DFT results

crystal  case  method  remark  result
Si2Cl6 adsorbed on Si-terminated PtSi(011) (axes b < a < c) carrying 5.7 preadsorbed Cl per nm²  periodic surface cell of 1.58 square nanometres  rev-vdW-DF2  the surface itself rearranges  r(Cl–Si) within the adsorbate 2.05 Å; intramolecular Si–Si bond length of the adsorbed species 2.34 Å
SiCl4 adsorbed on a silicon-terminated C54 TiSi2(111) surface already carrying 3.7 CH3CH(CH3)O per square nanometer  periodic surface cell of 1.36 square nanometres  rev-vdW-DF2  the surface itself rearranges  r(Cl–Si) within the adsorbate 2.04 Å